## O5SiSnZn (C2/c)
LDA results
remark: doubtful: it includes the strain energy of another functional's geometry
energy of formation: -2.32 eV/atom

## V3GaC (Cmcm), B substituting for C, 1 in 6
optPBE-vdW results
density of states within about 0.4 eV of the Fermi level: 0.699 states/eV per atom